Computed values

PBE0@PBE predicts that ordered Sn0.5Ge0.5O in No. 129 (ε = +3% along [110], all other strain components zero) has a calculated minimum vertical band gap of 3.247 eV.

GGA-PBE predicts that CdZn3STe3 in Pm has a calculated minimum vertical band gap of 0.707 eV.

GGA-PBEsol predicts that Cu2InAlO4 in No. 164 has a calculated minimum vertical band gap of 1.375 eV.

HSE06@PBE gives an atomically thin sheet of Mg2ZnCl6 a calculated minimum vertical band gap of 6.278 eV.

In the lab, unstrained HfO2 (phase not stated) shows a smallest direct gap of 5.9 eV. mBJ predicts that t-HfO2 ((001) in-plane biaxial strain of -1.2%) has a calculated minimum vertical band gap of 6.565 eV.

HSE03 predicts that ordered Sc0.5In0.5N in No. 166 ((0001) in-plane biaxial strain of +1.6%) has a calculated minimum vertical band gap of 3.278 eV.

HSE06@PBE predicts that SnSi2O6 in No. 21 (+2.4% [010] uniaxial strain) has a calculated minimum vertical band gap of 5.103 eV.

SCAN gives Mg2Sb3AsO12 in No. 35 a calculated minimum vertical band gap of 1.715 eV.